At the DFT-HSE06 level, the (H_{i} + Be_{Ga}) complex in β-Ga2O3 (C2/m) (charge +1, spin 1/2, on the Ga site with 4 O at a mean 1.84 Å, about C1 symmetry, nucleus: Ga with 4 O at 1.83 to 1.87 Å, 3.23 Å from the atom with the most spin) shows a ⁶⁹Ga quadrupole coupling constant of 21.1 MHz, an electric field gradient asymmetry parameter of 0.70, a ∫(ρ↑ − ρ↓) dV over the atom's Voronoi cell of -0.003 electrons, a s contribution to the site's PAW-sphere spin magnetisation of -0.002 electrons, a p contribution to the site's PAW-sphere spin magnetisation of -0.003 electrons and a d-projected spin magnetization within the atom's PAW sphere of 0.001 electrons.

At the DD-PBE0 on HSE06 geometries level, Fe on Ga's site next to Li on Ga's site in wurtzite GaN (P63mc) (charge -2, spin 5/2, about Cs symmetry, nucleus: Ga with 4 N at 1.93 to 1.96 Å, 3.21 Å from the atom with the most spin, mean of 2 alike) shows a ⁶⁹Ga quadrupole coupling constant of -5.85 MHz and a ∫(ρ↑ − ρ↓) dV over the atom's Voronoi cell of 0.010 electrons.